Computed values

Task: estimate the hybrid DFT (HSE06) result for Re on Mo's site beside O on Se's site in free-standing monolayer 2H-MoSe2 (remark: such sites, shapes and spins missed their lab check).
Answer: Bader charge of the Re atom in charge state -1 0.86 e, shortest O–Re interatomic distance at charge -1 2.04 Å and Bader charge of the O atom in charge state -1 -1.07 e